{"compound": "hydroxylated MgO(111) surface with 13.1 bridging OH groups per nm²", "system": "C atom (bonded to 3 H and In; one of 3 alike) of intact adsorbed InMe3, adsorbate coverage of 1.09 per nm²", "method": "HSE06 ΔSCF on r2SCAN+rVV10 geometries", "remark": "its lab check passed, but had no case like this", "C 1s core-level binding energy (CLBE, from the surface's pre-adsorption vacuum level, aligned to one measured peak) [eV]": 286.91}
{"compound": "bare Co(0001)", "system": "C atom (in CH3Al; bonded to 3 H and Al) of reacted AlMeCl2 (split into CH3Al (on Co) and 2 × Cl (on Co)), coverage 1.19 per nm²", "method": "RPBE ΔSCF on r2SCAN+rVV10 geometries", "remark": "its lab check passed, but had no case like this; other products may be lower; the hole is probably overscreened in this small cell", "C 1s binding energy (referenced to the Fermi level, calibrated to one measured line) [eV]": 283.59}
{"compound": "silanol-terminated SiO2 (α-cristobalite, (101) face) with 4.9 single ≡Si–OH sites per nm²", "system": "C atom (in a molecule with no bond to the surface; bonded to N and 3 C) of intact adsorbed tBuNH2, adsorbate coverage of 0.61 per nm²", "method": "r2SCAN ΔSCF on r2SCAN+rVV10 geometries", "remark": "its lab check passed, but had no case like this", "C 1s core-level binding energy (CLBE, from the surface's pre-adsorption vacuum level, aligned to one measured peak) [eV]": 291.64}
{"compound": "bare Si(111), with adatoms and rest atoms (2×2)", "system": "C atom (in CH3; bonded to 3 H, and to Si of the surface) of reacted GaMe3 (split into C2H6Ga (on Si) and CH3 (on Si)), coverage 0.65 per nm²", "method": "PBEsol ΔSCF on r2SCAN+rVV10 geometries", "remark": "its lab check passed, but had no case like this; the real surface's full reconstruction is left out; other products may be lower", "C 1s core-level binding energy (CLBE, from the surface's pre-adsorption vacuum level, aligned to one measured peak) [eV]": 288.92}